Crystal, System, Theory, Remark, Result
(0001) face of β-Si3N4 bearing 6.0 NH2 and 6.0 NH per 100 Å², "reaction Al-N-H* + AlCl3 → Al-N-AlCl2* + HCl (next cycle's ligand exchange; following N-H* + AlMe3 → N-AlMe2* + CH4 and then N-AlMe2* + NH3 → N-AlMe(NH2)* + CH4 and then N-AlMe(NH2)* + NH3 → N-Al(NH2)2* + CH4; the grafted Al is bonded to one N and two NH2 of the surface), 1.50 nm² cell", rev-vdW-DF2//r2SCAN+rVV10, r2SCAN+rVV10 missed its lab check on barriers, "reaction barrier with respect to the adsorbed initial state 0.83 eV; saddle-point energy relative to the reactant asymptote -1.76 eV; reverse energy barrier starting from an intermediate 0.19 eV; effective activation barrier E_eff (maximum height of any state above any preceding state, desorption included) 1.67 eV"
m-ZrO2(-111) surface hydroxylated with 4.5 bridge-bonded OH per nm², "reaction O-H* + O-ZrBr3* → (O)2ZrBr2* + HBr (later ligand exchange; following O-H* + ZrBr4 → O-ZrBr3* + HBr; the grafted Zr is bonded to two O and one OH of the surface), 1.33 nm² cell", HSE06-D3(BJ)//r2SCAN+rVV10, r2SCAN+rVV10 missed its lab check on barriers; may be largely strain; the saddle may be that of another motion, "activation barrier from an intermediate 2.07 eV; Eb,rev from an intermediate state 1.60 eV; ΔE‡_overall, largest rise from any state to a subsequent one, desorption step included 2.57 eV"
Hf2Si2O5N2 in the amorphous state, "reaction Si-O + HCl → Si-Cl + H-O of one molecule with one Si-O bond, at one 1.6 Å bond picked for a low transition state and for a low product, with the attacked Si bonded to 3 O and 1 N, and the leaving O to 1 Si and 1 Hf at an angle of 137° to the bond", rev-vdW-DF2 on r2SCAN+rVV10 geometries, "barely checked against measurements; a learned potential made the glass; probably about 0.2 eV too low, to judge by coupled cluster on molecules; the search is unsure in glasses with a metal; includes the molecule's move from another atom, where it may react more easily; the attacked bond doesn't fully break; a higher saddle may lie on the way", barrier to reaction from the molecule's energetically most favourable state beside the bond 0.37 eV
(2×1)-reconstructed Si(100) carrying one Cl on every dimer atom, "etch step (*Si)2(*SiCl)SiCl + Cl(g) → (*Si)(*SiCl)SiCl2 + *Si• (Cl• breaking the Si-Si back bond; biaxially strained by -2%), 1.14 nm² cell", RPBE//r2SCAN+rVV10, r2SCAN+rVV10 missed its lab check on barriers; a barrierless path may exist; a lower path may exist; semilocal DFT tends to lower or remove radicals' barriers; the saddle may be that of another motion, "forward activation energy, relative to the initial state (IS) 0.50 eV"
"hydroxylated α-Al2O3(0001), with 15.3 bridging OH per nm²", "reaction O-Ta(NtBu)(NEt2)2* + H2O → O-Ta(NtBu)(NEt2)(OH)* + HNEt2 (co-reactant's ligand exchange; following O-H* + Ta(NtBu)(NEt2)3 → O-Ta(NtBu)(NEt2)2* + HNEt2; the grafted Ta is bonded to one O and two OH of the surface), 1.37 nm² cell", RPBE//r2SCAN+rVV10, r2SCAN+rVV10 missed its lab check on barriers; a higher saddle may lie on the way; a lower path may exist, reaction barrier with respect to the adsorbed initial state 1.16 eV; saddle-point energy relative to the reactant asymptote 0.95 eV; reverse barrier from the adsorbed products 0.63 eV
Al3O3N in the amorphous state, "reaction Al-O + H2 → Al-H + H-O of one molecule with one Al-O bond, at one 1.79 Å bond picked as typical, with the attacked Al bonded to 2 O and 2 N, and the leaving O to 3 Al at angles of 119° and 139° to the bond", r2SCAN on r2SCAN+rVV10 geometries, "barely checked against measurements; a learned potential made the glass; other bonds change too; probably about 0.2 eV too low, to judge by coupled cluster on molecules; the search is unsure in glasses with a metal; includes the molecule's move from another atom, where it may react more easily; the attacked bond doesn't fully break", barrier to reaction from the molecule's energetically most favourable state beside the bond 1.65 eV
amorphous SiO2 with one OH group to six Si (modelled as Si36O75H6), "reaction Si-OH + HBr → Si-Br + H2O of one molecule with one Si-OH bond, at one 1.61 Å bond picked as typical, with the attacked Si bonded to 4 O, and the leaving O to 1 H and 1 Si at an angle of 121° to the bond", r2SCAN on r2SCAN+rVV10 geometries, "barely checked against measurements; the glass is a bond-switching model; probably about 0.2 eV too low, to judge by coupled cluster on molecules; the highest of 2 saddles; a higher saddle may lie on the way", barrier to reaction from the molecule's energetically most favourable state beside the bond 1.43 eV
amorphous GeSe, "reaction Ge-Se + H2 → Ge-H + H-Se of one molecule with one Ge-Se bond, at one 2.52 Å bond picked as typical, with the attacked Ge bonded to 3 Se, and the leaving Se to 2 Ge at an angle of 109° to the bond", r2SCAN+rVV10, "barely checked against measurements; a learned potential made the glass; probably about 0.2 eV too low, to judge by coupled cluster on molecules; the attacked bond doesn't fully break", barrier to reaction from the molecule's energetically most favourable state beside the bond 1.44 eV